Computed values

hybrid DFT (HSE06) gives Mg-site Cd in tetragonal Pt9YMg2 (P4/mmm, no. 123) (1 of 4 replaced) (remark: doubtful: it includes the strain energy of another functional's geometry) an energy of substitution of 1.62 eV. r²SCAN+rVV10 predicts that Au substituting for Al in Co2AlSi2 (P-3m1) (1 in 6) (remark: doubtful: it includes the strain energy of another functional's geometry) has an energy of substitution of 2.46 eV. r²SCAN+rVV10 predicts that Si-site Au (6-fold site) in benitoite-type BaSi4O9 (1 of 8 replaced) has an energy of substitution of 10.54 eV. SevenNet-l3i5+D3(BJ) (machine-learned potential) predicts that P-site Te (site 3 of 10) in triclinic BaSi7P10 (P1, no. 1) (1 of 20 replaced) has an energy of substitution of 0.57 eV. DFT-PBEsol predicts that Sc-site Ti in hexagonal Sn3CoIr2Sc3 (P-62m, no. 189) (1 of 9 replaced) has an energy of substitution of 0.47 eV. MACE-MPA-0 (machine-learned potential) predicts that Hg-site Ag in orthorhombic SnHgCu2S2Te2 (Fmm2, no. 42) (1 of 4 replaced) has an energy of substitution of -0.03 eV. DFT (r2SCAN) gives Rh-site Pd (site 1 of 3) in tetragonal AgRh4Sr2Sb3 (P-4m2, no. 115) (1 of 16 replaced) an energy of substitution of 0.09 eV. DFT-PBEsol gives Pd-site Cu (11-fold site) in trigonal Pd2P (P31m, no. 157) (1 of 18 replaced) an energy of substitution of 0.85 eV. OFR2 predicts that Zr-site W in tetragonal ZrSc2Mg (P4/mmm, no. 123) (1 of 8 replaced) (remark: doubtful: it includes the strain energy of another functional's geometry) has an energy of substitution of 1.06 eV. hybrid DFT (HSE06) predicts that Ru-site Ag in cubic RuTa3 (Fm-3m, no. 225) (1 of 8 replaced) (remark: doubtful) has an energy of substitution of 2.90 eV. PBEsol+D3(BJ) predicts that Sn substituting for Al in SrAl2Te4 (Cccm) (1 in 8) (remark: doubtful: it includes the strain energy of another functional's geometry) has an energy of substitution of 1.11 eV. LAK gives Ge-site Mo in chalcopyrite MgGeAs2 (1 of 8 replaced) (remark: doubtful: it includes the strain energy of another functional's geometry) an energy of substitution of 1.51 eV.